PBE0-D3(BJ) on r²SCAN+rVV10 geometries run on a-Zn₂SiO₄, reaction Zn-O + HCl → Zn-Cl + H-O of one molecule with one Zn-O bond, one reaction site selected for a low transition state, bond length 2.04 Å, 5 O on the attacked Zn, 1 Si and 2 Zn on the leaving O, angles to that bond at O of 104° and 125° (remark: a learned potential made the glass; the molecule falls apart with no barrier) finished: calculated gap of the cell at Γ (in the product) = 4.81 eV
PBE0-D3(BJ) on r²SCAN+rVV10 geometries run on hydrogenated amorphous carbon (a-C:H) with 36% H (modelled as C96H54), reaction C-C + HBr → C-Br + H-C of one molecule with one C-C bond, at one 1.58 Å bond picked for a low transition state, with the attacked C bonded to 4 C, and the leaving C to 1 H and 2 C at angles of 110° and 125° to the bond (remark: the glass is a bond-switching model) finished: calculated gap of the cell at Γ (before the molecule comes) = 3.67 eV, calculated gap of the cell at Γ (in the product) = 3.44 eV
PBE0-D3(BJ) on r²SCAN+rVV10 geometries run on a-LaAlO₃, reaction La-O + HCl → La-Cl + H-O of one molecule with one La-O bond, at a representative 2.7 Å La–O bond, with the attacked La coordinated by 7 O, and the leaving O by 2 Al and 2 La at 77°, 92° and 134° to that bond (remark: a learned potential made the glass; the molecule falls apart with no barrier; the attacked bond doesn't fully break) finished: calculated gap of the cell at Γ (in the product) = 5.92 eV
PBE0-D3(BJ) on r²SCAN+rVV10 geometries run on a-GeS₂, reaction S-S + HBr → S-Br + H-S of one molecule with one S-S bond, d(S–S) = 2.06 Å for a single typical bond, attacked S: 1 S, 1 Ge, leaving S: 1 S, 1 Ge, 102° to the bond (remark: a learned potential made the glass) finished: calculated gap of the cell at Γ (before the molecule comes) = 2.72 eV, calculated gap of the cell at Γ (with the molecule beside it, before it reacts) = 2.74 eV, calculated gap of the cell at Γ (in the product) = 2.84 eV
PBE0-D3(BJ) on r²SCAN+rVV10 geometries run on a-MgSiO₃, reaction Si-O + HBr → Si-Br + H-O of one molecule with one Si-O bond, at one 1.66 Å bond picked for a low transition state and for a low product, with the attacked Si bonded to 4 O, and the leaving O to 1 Si and 2 Mg at angles of 93° and 115° to the bond (remark: a learned potential made the glass; the molecule splits at another bond first; the attacked bond doesn't fully break) finished: calculated gap of the cell at Γ (in the product) = 6.00 eV
PBE0-D3(BJ) on r²SCAN+rVV10 geometries run on a-La₂O₃, reaction La-O + NH3 → La-NH2 + H-O of one molecule with one La-O bond, one typical site with d(La–O) = 2.36 Å, CN(attacked La) = 6 O, CN(leaving O) = 4 La, ∠La–O–La = 100°, 120° and 133° to this bond (remark: a learned potential made the glass) finished: calculated gap of the cell at Γ (before the molecule comes) = 5.41 eV, calculated gap of the cell at Γ (with the molecule beside it, before it reacts) = 5.47 eV
PBE0-D3(BJ) on r²SCAN+rVV10 geometries run on a-SiO_x with x = 1.75 (simulation cell: Si₄₀O₇₀), reaction Si-Si + NH3 → Si-NH2 + H-Si of one molecule with one Si-Si bond, at one representative 2.31 Å bond, attacked Si coordinated to 3 O and 1 Si, leaving Si coordinated to 3 O and 1 Si at 104°, 112° and 113° to that bond (remark: the glass is a bond-switching model) finished: calculated gap of the cell at Γ (before the molecule comes) = 6.37 eV, calculated gap of the cell at Γ (with the molecule beside it, before it reacts) = 6.42 eV, calculated gap of the cell at Γ (at the transition state) = 5.29 eV, calculated gap of the cell at Γ (in the product) = 6.37 eV
PBE0-D3(BJ) on r²SCAN+rVV10 geometries run on a-In₂O₃, reaction In-O + NH3 → In-NH2 + H-O of one molecule with one In-O bond, one site picked for a low TS, d(In–O) = 2.1 Å, CN(attacked In) = 5 O, CN(leaving O) = 4 In, ∠In–O–In = 109°, 122°, 123° to the bond (remark: a learned potential made the glass; leaves out any barrier to the bond's final parting) finished: calculated gap of the cell at Γ (at the transition state) = 2.92 eV
PBE0-D3(BJ) on r²SCAN+rVV10 geometries run on a-ZrO₂, reaction Zr-O + CH3OH → Zr-OCH3 + H-O of one molecule with one Zr-O bond, site picked for a low product: 2.18 Å bond, attacked Zr coordinated by 6 O, leaving O coordinated by 4 Zr at 100°, 103°, 106° to the bond (remark: a learned potential made the glass) finished: calculated gap of the cell at Γ (before the molecule comes) = 6.01 eV, calculated gap of the cell at Γ (with the molecule beside it, before it reacts) = 5.98 eV